First-principles data

Task: estimate the r2SCAN result for the (103) surface of TaW2Mo2 in I4/mmm.
Answer: surface energy 3.66 J/m²

Q: What does r2SCAN give for the (01$\bar{1}$) face of Y$_{8}$AgIn$_{7}$O$_{24}$ in P$\bar{1}$ (remark: may be polar)?
A: The surface energy is 1.28 J/m².

Q: What does r2SCAN give for the (100) face of Sc$_{3}$MgAs$_{4}$ in Pm$\bar{3}$m?
A: The surface energy is 0.66 J/m².

Q: What does r2SCAN give for the (10-14) surface of CoPdPt2 in R-3m?
A: The surface energy is 1.71 J/m².

Task: estimate the r2SCAN result for the (100) surface of ZrSe2 in I41/amd.
Answer: surface energy 0.30 J/m²

Task: estimate the r2SCAN result for the (110) face of Ir$_{2}$PtGe$_{7}$ in I4/mmm.
Answer: surface energy 0.76 J/m²

Task: estimate the r²SCAN+rVV10 result for the (001) face of Co$_{24}$TaSe$_{50}$ in C2/m (spin polarisation off).
Answer: surface energy 0.69 J/m²

Task: estimate the r2SCAN result for the (010) face of Ti$_{2}$BO in Cmcm.
Answer: surface energy 1.02 J/m²

Q: What does r2SCAN give for the (211) surface of Sc2NiGa in Fm-3m?
A: The surface energy is 1.55 J/m².

Task: estimate the r2SCAN result for the (10$\bar{1}$2) face of Sc$_{3}$PtIn$_{2}$ in P$\bar{3}$m1.
Answer: surface energy 0.85 J/m²

Task: estimate the r²SCAN+rVV10 result for the (010) surface of PtSnTe in Pca21.
Answer: surface energy 0.74 J/m²

Q: What does r2SCAN give for the (310) face of CsPt$_{4}$Si$_{4}$ in I4/m?
A: The surface energy is 0.84 J/m².

Q: What does r2SCAN give for the (132) surface of Ca3CuAu6Ge4 in Imm2?
A: The surface energy is 0.83 J/m².

Q: What does r2SCAN give for the (110) face of Li$_{4}$Cu$_{2}$Zn$_{7}$Al$_{4}$Se$_{16}$ in I$\bar{4}$2m?
A: The surface energy is 0.52 J/m².

Q: What does r2SCAN give for the (201) surface of TiW2Au in P42/mmc?
A: The surface energy is 2.62 J/m².

Task: estimate the r2SCAN result for the (01$\bar{1}$5) face of Ti$_{2}$MnCo$_{3}$ in R$\bar{3}$m.
Answer: surface energy 2.38 J/m²

Q: What does r²SCAN+rVV10 give for the (001) face of AgCoSbTe$_{3}$ in P2$_{1}$ (spin polarisation off)?
A: The surface energy is 0.53 J/m².

Task: estimate the r2SCAN result for the (11$\bar{2}$4) face of KBeP in P6$_{3}$/mmc.
Answer: surface energy 0.56 J/m²

Task: estimate the r²SCAN+rVV10 result for the (100) surface of Mg2Cd3TeS4 in I-4m2.
Answer: surface energy 0.57 J/m²

Task: estimate the r²SCAN+rVV10 result for the (100) face of ordered Cs$_{0.25}$Rb$_{0.75}$CdCl$_{3}$ in Im$\bar{3}$.
Answer: surface energy 0.52 J/m²

Q: What does r2SCAN give for the (10$\bar{1}$7) face of Hf$_{2}$W$_{3}$Re in R$\bar{3}$m?
A: The surface energy is 3.42 J/m².

Q: What does r2SCAN give for the (111) face of MgSi$_{2}$O$_{5}$ in Pnna?
A: The surface energy is 1.25 J/m².

Task: estimate the r2SCAN result for the (100) face of Li$_{2}$WReN$_{4}$ in Pmma.
Answer: surface energy 1.17 J/m²

Task: estimate the r2SCAN result for the (10$\bar{1}$0) face of MgIr$_{2}$ in P6$_{3}$/mmc.
Answer: surface energy 1.99 J/m²

Task: estimate the r²SCAN+rVV10 result for the (110) face of Ca$_{8}$O$_{7}$(O$_{2}$) in Immm.
Answer: surface energy 0.74 J/m²

Q: What does r2SCAN give for the (001) face of Ba$_{2}$PtGaO$_{2}$ in P4/nmm?
A: The surface energy is 0.48 J/m².

Q: What does r2SCAN give for the (100) face of YPtAl in Pnma?
A: The surface energy is 1.49 J/m².

Task: estimate the r2SCAN result for the (221) surface of SmCo2RuB2 in Cmmm.
Answer: surface energy 2.18 J/m²

Task: estimate the r²SCAN+rVV10 result for the (100) surface of Ti5Os8Sn3 in Pm-3m.
Answer: surface energy 3.11 J/m²

Task: estimate the r2SCAN result for the (11$\bar{1}$) face of GdY$_{16}$ScGa$_{6}$O$_{36}$ in Cm.
Answer: surface energy 1.14 J/m²

Q: What does r2SCAN give for the (10$\bar{1}$1) face of Ca$_{3}$CrN$_{3}$ in P6$_{3}$/m (spin polarisation off)?
A: The surface energy is 1.05 J/m².

Q: What does r²SCAN+rVV10 give for the (10$\bar{1}$4) face of KCuIn$_{2}$S$_{4}$ in R3m (remark: perhaps lowered by a distortion)?
A: The surface energy is 0.52 J/m².